## Sr₆AlFeO₂ (space group Fm3̄m)
PBEsol+SOC results
remark: doubtful: the cell and its end members may not have kept one structure
ΔH_mix relative to Sr₃AlO (Pm3̄m) and Sr₃FeO (Pm3̄m): 5.169 meV/atom